Simulation summary

| compound | space group | system | method | remark | result |
|---|---|---|---|---|---|
| Al1 K3 P2 | Ibam | (001) biaxial strain, ε = +2.4% | r2SCAN | doubtful | static dielectric constant ε_0 10.5 |
| Ga1 S1 Se1 Tl1 | P63mc | - | PET-MAD-S 1.6+D3(BJ) (machine-learned potential) | - | Hill shear modulus 17.01 GPa; isotropic Young's modulus in the Voigt–Reuss–Hill (VRH) scheme 43.00 GPa; elastic stiffness c11 71.85 GPa; elastic stiffness c12 22.79 GPa; elastic stiffness c13 13.91 GPa; elastic stiffness c33 41.30 GPa |